{"compound": "α-cristobalite SiO2(101) at a hydroxyl coverage of 4.9 nm⁻² (one OH per silanol Si)", "system": "reaction O-Hf(OiPr)3* → O-HfH(OiPr)2* + Me2C=O (β-hydride elimination; following O-H* + Hf(OiPr)4 → O-Hf(OiPr)3* + iPrOH; the grafted Hf is bonded to one O and one OH of the surface), 1.63 nm² surface cell", "method": "r²SCAN+rVV10", "final-state Hf–H bond length (new bond) [Å]": 1.88}